Computed values

1. CaB3O5(OH) (Pna21): r²SCAN (remark: signs depend on the cell's orientation) ionic contribution to the Pockels coefficient r23 0.91 pm/V, ionic contribution to the Pockels coefficient r42 0.56 pm/V, ionic contribution to the Pockels coefficient r51 -0.40 pm/V, ionic contribution to the Pockels coefficient r13 -0.19 pm/V, ionic contribution to the Pockels coefficient r33 0.57 pm/V
2. CuCdAlTe3 (Cm): r2SCAN and r2SCAN+rVV10 (remark: signs depend on the cell's orientation) ionic contribution to the Pockels coefficient r11 -0.19 pm/V, ionic contribution to the Pockels coefficient r33 0.22 pm/V, ionic contribution to the Pockels coefficient r31 0.57 pm/V, ionic contribution to the Pockels coefficient r53 0.38 pm/V, ionic contribution to the Pockels coefficient r21 0.13 pm/V, ionic contribution to the Pockels coefficient r42 -0.51 pm/V
3. Cd₅SeS₄ (No. 160): r2SCAN and r2SCAN+rVV10 (remark: signs depend on the cell's orientation) ionic contribution to the Pockels coefficient r33 -1.19 pm/V, ionic contribution to the Pockels coefficient r22 0.89 pm/V, ionic contribution to the Pockels coefficient r13 0.63 pm/V, ionic contribution to the Pockels coefficient r51 0.61 pm/V
4. ZnCd₂Se₂S (No. 36): r2SCAN and r2SCAN+rVV10 (remark: signs depend on the cell's orientation) ionic contribution to the Pockels coefficient r33 0.73 pm/V, ionic contribution to the Pockels coefficient r23 -0.57 pm/V, ionic contribution to the Pockels coefficient r13 -0.55 pm/V, ionic contribution to the Pockels coefficient r42 -0.44 pm/V, ionic contribution to the Pockels coefficient r51 -0.36 pm/V
5. NbNaS₆ (No. 9): r²SCAN (remark: signs depend on the cell's orientation) ionic contribution to the Pockels coefficient r11 -0.02 pm/V, ionic contribution to the Pockels coefficient r23 0.51 pm/V, ionic contribution to the Pockels coefficient r42 0.15 pm/V, ionic contribution to the Pockels coefficient r53 -0.16 pm/V, ionic contribution to the Pockels coefficient r62 -0.17 pm/V, ionic contribution to the Pockels coefficient r31 -0.06 pm/V
6. Zn₂MgS₃ (No. 36): r²SCAN (remark: signs depend on the cell's orientation) ionic contribution to the Pockels coefficient r33 0.00 pm/V, ionic contribution to the Pockels coefficient r42 -0.13 pm/V, ionic contribution to the Pockels coefficient r23 -0.07 pm/V, ionic contribution to the Pockels coefficient r51 -0.05 pm/V, ionic contribution to the Pockels coefficient r13 -0.04 pm/V
7. HgZn3Se4 (Pmn21): r2SCAN and r2SCAN+rVV10 (remark: signs depend on the cell's orientation) ionic contribution to the Pockels coefficient r33 -1.43 pm/V, ionic contribution to the Pockels coefficient r13 1.02 pm/V, ionic contribution to the Pockels coefficient r51 0.81 pm/V, ionic contribution to the Pockels coefficient r23 0.76 pm/V, ionic contribution to the Pockels coefficient r42 0.71 pm/V
8. BaLaAlO4 (P212121): r²SCAN (remark: signs depend on the cell's orientation) ionic contribution to the Pockels coefficient r63 0.76 pm/V, ionic contribution to the Pockels coefficient r52 0.69 pm/V, ionic contribution to the Pockels coefficient r41 0.52 pm/V
9. CdMg₄Te₅ (No. 156): r2SCAN and r2SCAN+rVV10 (remark: signs depend on the cell's orientation) ionic contribution to the Pockels coefficient r33 -0.56 pm/V, ionic contribution to the Pockels coefficient r13 -0.10 pm/V, ionic contribution to the Pockels coefficient r51 -0.01 pm/V, ionic contribution to the Pockels coefficient r22 0.23 pm/V
10. lithium orthotantalate (No. 31): r²SCAN (remark: signs depend on the cell's orientation) ionic contribution to the Pockels coefficient r33 1.41 pm/V, ionic contribution to the Pockels coefficient r13 0.10 pm/V, ionic contribution to the Pockels coefficient r51 0.01 pm/V, ionic contribution to the Pockels coefficient r42 -0.03 pm/V, ionic contribution to the Pockels coefficient r23 -0.24 pm/V
11. strontium tantalum oxynitride (No. 9): r²SCAN (remark: signs depend on the cell's orientation) ionic contribution to the Pockels coefficient r33 35.1 pm/V, ionic contribution to the Pockels coefficient r11 -29.1 pm/V, ionic contribution to the Pockels coefficient r31 -28.1 pm/V, ionic contribution to the Pockels coefficient r51 25.2 pm/V, ionic contribution to the Pockels coefficient r13 20.0 pm/V, ionic contribution to the Pockels coefficient r21 -18.9 pm/V
12. Ag₃SiF₇ (No. 8): r²SCAN (remark: signs depend on the cell's orientation) ionic contribution to the Pockels coefficient r31 2.54 pm/V, ionic contribution to the Pockels coefficient r11 0.98 pm/V, ionic contribution to the Pockels coefficient r21 -0.81 pm/V, ionic contribution to the Pockels coefficient r23 0.91 pm/V, ionic contribution to the Pockels coefficient r51 -0.84 pm/V, ionic contribution to the Pockels coefficient r53 -0.73 pm/V